Simulation summary

1. benzotriazole adsorbed on bare monoclinic HfO2(-111), coverage 0.76 per nm², reacted: split into C6H4N3 (on Hf) and H (on O), 1 N-H bond opened: r2SCAN+rVV10 (remark: other products may be lower) reactive adsorption energy from the gas (negative if exothermic) -2.60 eV
2. Si0.5Ge0.5(100)-(2×1), with one H on each dimer atom, etch step (*Ge)2(*SiH)Ge• + CH3Cl(g) → (*Ge)2(*SiH)GeCl + CH3(g) (the dangling bond taking Cl from CH3Cl), 1.22 nm² cell: r2SCAN+rVV10 (remark: one random arrangement of the alloy) Ge-Cl distance at the transition state (a bond that the reaction forms) 2.43 Å, Cl-C distance at the transition state (a bond that the reaction breaks) 2.14 Å, lower bound on the transition state's imaginary frequency 348 cm-1
3. ordered Hf0.5Zr0.5O2 [Pc], zirconium-site aluminum neighboring hafnium-site yttrium, polar orthorhombic phase, Hf and Zr in alternate (001) planes, charge -1, spin 1/2, about C1 symmetry, nucleus: Zr with 7 O at 2.02 to 2.40 Å, 2.4 Å from the atom with the most spin: PBEsol on HSE06 geometries (remark: this charge is never the stable one; the isotropic part lacks core polarization) axial ⁹¹Zr hyperfine coupling b (A∥ = a + 2b) -0.26 MHz
4. AgCl(100), reaction Ag* + Cl* + TMEDA(g) → Ag vacancy + AgCl(TMEDA)(g) (TMEDA = tetramethylethylenediamine) at a top Ag atom (originally bonded to 4 Cl), 1.81 nm² cell: HSE06-D3(BJ)//r2SCAN+rVV10 (remark: not checked against measurements; the whole slab distorted, so it may not be the real surface) overall reaction energy per atom removed 1.34 eV
5. interstitial O near the interface of Al2O3 on cation-terminated In0.5Ga0.5As(001), 0.8 Å into the In0.5Ga0.5As from interface 2, the lower cation-terminated (001) face of In0.5Ga0.5As against Al2O3, bonded to 1 As + 1 In at charge 0, bonded to 1 Ga + 2 In at charge -2: TASK (remark: one site in one model; one charge is only metastable; the same calculation in HSE06 missed its lab check) transition level above valence band of In0.5Ga0.5As (0/-1) 1.60 eV, transition level above valence band of In0.5Ga0.5As (-1/-2) -0.22 eV
6. rhombohedral lanthanum aluminium oxide, hydrogen interstitial neighboring the hydrogen interstitial, charge 0, Ci symmetry, atom: the other of the defect's two H, with 1 H and 2 La as neighbours: r²SCAN on-site force constant (stiffest axis, with all other atoms held) 30.0 eV/Å², on-site force constant (middle axis, with all other atoms held) 9.44 eV/Å², on-site force constant (softest axis, with all other atoms held) 2.59 eV/Å², harmonic zero-point energy with H less that with D 84 meV
7. the first transition state in the aqueous cleavage of the Si-O bond of Si(OH)3-OSi(CH3)3 (a cluster model of a silylated oxide or low-k film) by HF2⁻, 3 further explicit waters, etchant at 1 mol/L, associative path; at this point: Si-F forms and H transfer: B3LYP-D4/C-PCM Si-O distance (bond to the leaving group) 1.643 Å, magnitude of the imaginary frequency 76 cm-1, Si-F distance (forming bond) 2.628 Å, angle between the forming bond and the bond to the leaving group 171 degrees
8. MoO2(OH)-NHMoO2OH + H3PO4 reaction in water (Mo–N cleavage, cluster model of an oxidized Mo nitride surface), with 3 extra explicit water molecules and 1 M etchant, route where the new group first attaches to the metal: PBE0-D3(BJ)/SMD//B3LYP-D4 (remark: this method missed its lab check; the change with temperature is unreliable; rough, as its top isn't a saddle; the metal has fewer neighbors than in many solids, so may react far more easily than its film; the metal may hold too few waters; ωB97M-V's barriers on metals are below measured ones; forms with a further bridge, which can be much lower, were left out) log10 of the Eyring rate per bond in s⁻¹ (80 °C, 1 mol/L of etchant) 10.7, log10 of the Eyring rate per bond in s⁻¹ (160 °C, 1 mol/L of etchant) 9.0